Calculated properties

Calculations on Sb_Te (site 1 of 4) in ZrSeTe (#8) (1 in 12) with HSE06+D3(BJ) yield an energy of substitution of 1.64 eV.
With HISS+SOC, we obtain for a sheet of Zr2Se3Te an ionisation energy of 5.83 eV.
With EAM (force field), we obtain for Co2Ag2Cu3 (#12) (remark: doubtful: it relaxed to a cell whose proportions differ from the given one's by over 8%; without LO-TO splitting) a highest-frequency Γ mode without LO–TO splitting of 239 cm⁻¹.
Calculations on Ba2UMnS4O2 (#139) with DFT (PBEsol) yield a formation energy of -2.00 eV atom⁻¹.
Calculations on Mg5Y6Bi (#71) with r²SCAN+SOC yield an average DOS within approximately ±0.4 eV of the Fermi level of 0.753 states/eV per atom.
With hybrid DFT (HSE06), we obtain for Sc6Ir5Pt (#65) a calculated bandgap energy of 0.00 eV.
With SOGGA, we obtain for In3Al2P5(100) (#12) (16.2 Å film) (remark: doubtful: it includes the strain energy of another functional's geometry) a specific surface energy of 0.98 J/m^2.
Calculations on F_O in rutile germanium(IV) oxide (12.5% F) with DFT (r2SCAN) yield an a-axis length of 4.519 angstrom, a lattice parameter c of 2.961 angstrom, a mean dopant-site bond length (CN = 3) of 2.104 angstrom and a volume change per atom of 7.758 %.
With DFT (r2SCAN), we obtain for W4Mo3(11-20) (#160) (8.9 Å film) a vacuum work function of 4.79 eV.
With PET-OMAD-S (machine-learned potential), we obtain for La3Pd2CuIn3 (#189) a formation energy of -0.71 eV atom⁻¹.
With DFT (PBEsol), we obtain for neutral Ga_i in Ce2NiGa10 (#139) (26-atom cell, from the pure elements) a defect formation enthalpy ΔH_f of 1.90 eV.
With PBEsol+DMFT, we obtain for neutral Vac_Sn in VSnS3Te (#156) (24-atom cell) a largest lasting magnetic moment of any d shell in the paramagnetic regime of 1.252 Bohr magnetons and a max. instantaneous d moment of 2.145 Bohr magnetons.
With DFT (r2SCAN), we obtain for post-perovskite magnesium metagermanate(110) (#63) (10.8 Å film) a specific surface energy of 1.77 J/m^2.
Calculations on Cu_Ta in M-yttrium orthotantalate (25% Cu) with HSE12s (remark: doubtful: the cells may differ in a second way, such as a distortion that only some of them made, so their differences needn't come from the stated change) yield a calculated HOMO-LUMO energy gap ΔE_HL of 2.593 eV.
Calculations on Pb4ZnSn3Se4Te4 (C2/m) with MACE-MPA-0 (machine-learned potential) yield an average volume per atom of 31.0 Å³/atom.
With DFT (r2SCAN), we obtain for NbSn2S6 (#162) an average DOS within approximately ±0.2 eV of the Fermi level of 0.225 states/eV per atom.
Calculations on Mg3La4Co2 (P2/m) with SevenNet-l3i5 (machine-learned potential) yield a formation energy of -0.16 eV atom⁻¹.
With DFT (r2SCAN), we obtain for LaBrI2 (#11) a hole effective mass (harmonic mean over directions) of 0.756 m_e.
With DFT (r2SCAN), we obtain for Ca_Sn in Ti3Sn (#221) (1 in 8) an energy of substitution of 3.76 eV.
With DFT (r2SCAN), we obtain for SrCrF4 (#140) a maximum spin magnetic moment on a single atom of 3.245 Bohr magnetons.
Calculations on a sheet of TaNbAgS4 (P3m1) (1 layer) with HSE03+SOC yield an average DOS within approximately ±0.2 eV of the Fermi level of 0.318 states/eV per atom.
With DFT (r2SCAN), we obtain for Ba2Au5As3 (P-4m2) an average volume per atom of 24.1 Å³/atom.
With DFT (r2SCAN), we obtain for Na_Al in inverse Heusler Mn2CoAl (1 in 8) a total spin moment m_s of the cell of 62 Bohr magnetons and a maximum spin magnetic moment on a single atom of 3.678 Bohr magnetons.
Calculations on Sb substituting for Ge (site 2 of 3) in Sn2Ge3 (C2/m) (1 in 18) with hybrid DFT (HSE06) (remark: doubtful: it includes the strain energy of another functional's geometry) yield an energy of substitution of 0.42 eV.